Calculations on HfPbSi4N8 (R3m) with PBEsol yield an energy of mixing from HfSi2N4 and PbSi2N4 in the R3m structure of 47.73 meV/atom.